Calculated properties

lone Pd adatom at a square-microfaceted A step on Ir(111); r2SCAN+rVV10; distance to the nearest Ir atom (at the step's foot) 2.62 Å; Bader charge (at the step's foot) 0.04 e; magnitude of its Hirshfeld spin moment (at the step's foot) 0.00 μB